Calculated properties

formula & space group & system & theory & result \\
\hline
Dy3Tl5 & Cmcm & - & GGA-PBE & enthalpy of formation -0.3 eV per atom \\
Ti₆AlGe & P-6m2 & - & r²SCAN & volume 16 Å³/atom \\
YAcPdSe₂S & Cmcm & compare: mixture & GGA-PBEsol & V0 (PBEsol) 22.65 Å³/atom; E_f (PBEsol) -1.774 eV per atom \\
V₂WRu & Fm-3m & - & r²SCAN & enthalpy of formation -0.2 eV per atom \\